Compound & Symmetry & System & Method & Volume [A^3/atom] \\
\hline
Co$_{2}$WSi$_{3}$ & P$\bar{4}$m2, #115 & biaxially strained by +0.8% in the (001) plane & HSE & 13.3 \\